[PET-MAD-S 1.6 (machine-learned potential)] tantalum phosphide (Ta3P5) (Cmcm) (remark: without LO-TO splitting): highest zone-center phonon = 446 cm-1
[PBEsol] Cd2Ga2O5 (R3m), on the lattice of Cd2In2O5: lowest optical phonon at the zone centre (negative if imaginary) = -116.6 cm⁻¹
[rMGGAC] wurtzite MgSe, +2% equibiaxial strain in (0001): computed band gap = 3.94 eV [observed: unstrained MgSe (zinc blende, F-43m): band gap = 4.05 eV (300 K)]
[PBEsol] C3 Lu2 N6 (R32): lowest optical phonon at the zone centre (negative if imaginary) = 68.68 cm⁻¹, mean electronic relative permittivity = 3.957, long-wavelength refractive index (mean over directions) = 1.989, birefringence (extraordinary less ordinary index) = 0.652
[r2SCAN] WAuSe4 (P2/m), on the lattice of CrAuSe4: density of states within about 0.4 eV of the Fermi level = 0.424 states/eV per atom, highest zone-centre vibration of the computed cell = 226.2 cm⁻¹
[PET-MAD-S 1.6 (machine-learned potential)] InAl3P2Sb2 (Amm2): volume = 25.9 Å³/atom
[optB88-vdW] B2 Ga1 In1 P3 Sb1 (Cm) (remark: doubtful: it includes the strain energy of another functional's geometry): formation energy = 0.02 eV/atom
[SevenNet-l3i5 (machine-learned potential)] As1 Au1 O2 (P21/m), +1.6% equibiaxial strain in (001) (remark: doubtful: it relaxed to a cell whose proportions differ from the given one's by over 8%): energy relative to the unstrained cell = 1.535 meV/atom, mean in-plane stress, positive in tension = 0.906 GPa
[HSE06] intermetallic Ba3Bi2 (R-3) (remark: doubtful: it includes the strain energy of another functional's geometry): formation energy = -1.13 eV/atom
[PBEsol+DMFT] intermetallic TiRuIrGa (F-43m): largest lasting moment of a d shell in the paramagnet = 0.050 μB, largest instantaneous moment of a d shell = 1.498 μB
[HSE06] intermetallic IrCuIn2 (Pmmm): density of states within about 0.2 eV of the Fermi level = 0.290 states/eV per atom, mean Fermi velocity = 7.693 10⁵ m/s
[PBEsol] beta-HfMo2O8 (C2/c), +2% equibiaxial strain in (001): volume = 13.1 Å³/atom